We ran DFT-r2SCAN on a random solid solution of Hf(Mn$_{0.75}$Al$_{0.25}$)$_{2}$ [P6$_{3}$/mmc, #194] and found that its average magnitude of the local Hf spin moment (atomic spheres) is 0.22 Bohr magnetons and its average magnitude of the local Mn spin moment (atomic spheres) is 3.15 Bohr magnetons.
We ran r²SCAN+rVV10 on a random solid solution of Mg$_{0.5}$Mn$_{0.5}$Se [F-43m, #216] and found that its average magnitude of the local Mn spin moment (atomic spheres) is 4.27 Bohr magnetons.
When a random solid solution of Sr$_{1.5}$Ba$_{0.5}$Ti$_{6}$O$_{13}$ [C2/m, #12] is calculated with r²SCAN+U, the average magnitude of the local Ti spin moment (atomic spheres) is 0.16 Bohr magnetons.
We ran DFT-r2SCAN on a random solid solution of GdGa$_{0.5}$Sc$_{0.5}$O$_{3}$ [Pnma, #62] and found that its average magnitude of the local Gd spin moment (atomic spheres) is 6.85 Bohr magnetons.
We ran r²SCAN+rVV10 on a random solid solution of Zr$_{0.762}$Mo$_{0.238}$S$_{2}$ [P-3m1, #164] and found that its average magnitude of the local Mo spin moment (atomic spheres) is 0.70 Bohr magnetons.
When a random alloy of GdAl0.875Ga0.125O3 [Pnma] is calculated with DFT-r2SCAN, the average magnitude of the local Gd spin moment (atomic spheres) is 6.86 Bohr magnetons.
We ran DFT-r2SCAN on a random solid solution of Sr(Ru$_{0.25}$As$_{0.75}$)$_{2}$O$_{6}$ [P-31m, #162] and found that its average magnitude of the local Ru spin moment (atomic spheres) is 1.51 Bohr magnetons.
When a random solid solution of Cu$_{2}$Hg$_{0.5}$Mn$_{0.5}$SnS$_{4}$ [I-42m, #121] is calculated with DFT-r2SCAN, the average magnitude of the local Mn spin moment (atomic spheres) is 4.17 Bohr magnetons.
When a random solid solution of FePt$_{0.75}$Pd$_{0.25}$ [P4/mmm, #123] is calculated with DFT-r2SCAN, the average magnitude of the local Fe spin moment (atomic spheres) is 3.29 Bohr magnetons, the average magnitude of the local Pd spin moment (atomic spheres) is 0.38 Bohr magnetons and the average magnitude of the local Pt spin moment (atomic spheres) is 0.43 Bohr magnetons.
When a random solid solution of Hf$_{0.857}$Cr$_{0.143}$Se$_{2}$ [P-3m1, #164] is calculated with r²SCAN+rVV10, the average magnitude of the local Cr spin moment (atomic spheres) is 2.86 Bohr magnetons.
We ran r²SCAN+U on a random solid solution of Sr$_{2}$V$_{0.267}$Fe$_{0.733}$O$_{4}$ [I4/mmm, #139] and found that its average magnitude of the local Fe spin moment (atomic spheres) is 3.61 Bohr magnetons, its average magnitude of the local V spin moment (atomic spheres) is 0.05 Bohr magnetons and its average magnitude of the local O spin moment (atomic spheres) is 0.06 Bohr magnetons.
We ran DFT-r2SCAN on a random solid solution of Cu$_{2}$Hg$_{0.25}$Fe$_{0.75}$SiS$_{4}$ [Pmn2$_{1}$, #31] and found that its average magnitude of the local Fe spin moment (atomic spheres) is 3.22 Bohr magnetons.
When a random solid solution of Mn$_{0.75}$Ti$_{0.25}$B [Pnma, #62] is calculated with DFT-r2SCAN, the average magnitude of the local Ti spin moment (atomic spheres) is 0.25 Bohr magnetons, the average magnitude of the local Mn spin moment (atomic spheres) is 2.06 Bohr magnetons and the average magnitude of the local B spin moment (atomic spheres) is 0.07 Bohr magnetons.
When a random alloy of Sc0.7Ti2.3InN [Pm-3m] is calculated with DFT-r2SCAN, the average magnitude of the local Ti spin moment (atomic spheres) is 0.37 Bohr magnetons.
When a random solid solution of VMo$_{0.5}$P$_{0.5}$O$_{5}$ [P4/n, #85] is calculated with r²SCAN+U+rVV10, the average magnitude of the local V spin moment (atomic spheres) is 0.34 Bohr magnetons.
When a random alloy of GdYBiO2 [I4/mmm] is calculated with DFT-r2SCAN, the average magnitude of the local Gd spin moment (atomic spheres) is 6.85 Bohr magnetons.
When a random alloy of MnPd0.25Ni0.75 [P4/mmm] is calculated with DFT-r2SCAN, the average magnitude of the local Mn spin moment (atomic spheres) is 3.74 Bohr magnetons.
When a random solid solution of Fe$_{0.75}$Mo$_{0.25}$ [Im-3m, #229] is calculated with DFT-r2SCAN, the average magnitude of the local Fe spin moment (atomic spheres) is 2.63 Bohr magnetons and the average magnitude of the local Mo spin moment (atomic spheres) is 0.34 Bohr magnetons.
We ran DFT-r2SCAN on a random solid solution of W$_{0.5}$Cr$_{0.5}$ [Im-3m, #229] and found that its average magnitude of the local W spin moment (atomic spheres) is 0.44 Bohr magnetons and its average magnitude of the local Cr spin moment (atomic spheres) is 1.89 Bohr magnetons.
When a random solid solution of Al$_{3.5}$Ru$_{0.5}$C$_{3}$ [R-3m, #166] is calculated with DFT-r2SCAN, the average magnitude of the local Ru spin moment (atomic spheres) is 0.30 Bohr magnetons.
When a random solid solution of Co$_{0.492}$Rh$_{0.508}$ [Fm-3m, #225] is calculated with DFT-r2SCAN, the average magnitude of the local Rh spin moment (atomic spheres) is 0.73 Bohr magnetons and the average magnitude of the local Co spin moment (atomic spheres) is 2.16 Bohr magnetons.
We ran DFT-r2SCAN on a random solid solution of Co$_{21}$Ga$_{1.5}$Cr$_{0.5}$B$_{6}$ [Fm-3m, #225] and found that its average magnitude of the local Co spin moment (atomic spheres) is 1.38 Bohr magnetons, its average magnitude of the local Cr spin moment (atomic spheres) is 2.43 Bohr magnetons and its average magnitude of the local B spin moment (atomic spheres) is 0.09 Bohr magnetons.
We ran r²SCAN+U on a random solid solution of Ca$_{0.5}$Sr$_{0.5}$V$_{4}$O$_{9}$ [P4/n, #85] and found that its average magnitude of the local V spin moment (atomic spheres) is 0.70 Bohr magnetons.
When a random solid solution of FeInO$_{3}$ [R-3c, #167] is calculated with r²SCAN+U, the average magnitude of the local Fe spin moment (atomic spheres) is 3.94 Bohr magnetons and the average magnitude of the local O spin moment (atomic spheres) is 0.08 Bohr magnetons.
When a random solid solution of Sr$_{3}$V$_{1.5}$Mn$_{0.5}$O$_{7}$ [I4/mmm, #139] is calculated with r²SCAN+U, the average magnitude of the local V spin moment (atomic spheres) is 0.56 Bohr magnetons and the average magnitude of the local Mn spin moment (atomic spheres) is 3.02 Bohr magnetons.
When a random substitutional alloy of Sr6YMn0.5Sc0.5(BO3)6 [P-1, no. 2] is calculated with r²SCAN+U, the average magnitude of the local Mn spin moment (atomic spheres) is 3.40 Bohr magnetons.
We ran DFT-r2SCAN on a random solid solution of (Co$_{0.75}$Cr$_{0.25}$)$_{2}$B [I4/mcm, #140] and found that its average magnitude of the local Co spin moment (atomic spheres) is 1.31 Bohr magnetons, its average magnitude of the local Cr spin moment (atomic spheres) is 1.35 Bohr magnetons and its average magnitude of the local B spin moment (atomic spheres) is 0.06 Bohr magnetons.
We ran DFT-r2SCAN on a random solid solution of Cr$_{3}$Ge$_{0.5}$Ir$_{0.5}$ [Pm-3n, #223] and found that its average magnitude of the local Cr spin moment (atomic spheres) is 2.41 Bohr magnetons.
When a random solid solution of (Ba$_{0.9}$Ca$_{0.1}$)$_{2}$CuO$_{3}$ [Immm, #71] is calculated with DFT-r2SCAN, the average magnitude of the local Cu spin moment (atomic spheres) is 0.42 Bohr magnetons.
We ran r²SCAN+rVV10 on a random solid solution of Cd$_{0.75}$Fe$_{0.25}$Se [P6$_{3}$mc, #186] and found that its average magnitude of the local Fe spin moment (atomic spheres) is 3.34 Bohr magnetons.
When a random solid solution of Ge$_{0.938}$Fe$_{0.062}$Se$_{2}$ [I-42d, #122] is calculated with r²SCAN+rVV10, the average magnitude of the local Fe spin moment (atomic spheres) is 3.20 Bohr magnetons.
We ran r²SCAN+rVV10 on a random alloy of Ge0.867Cr0.133Te [R3m] and found that its average magnitude of the local Cr spin moment (atomic spheres) is 3.77 Bohr magnetons.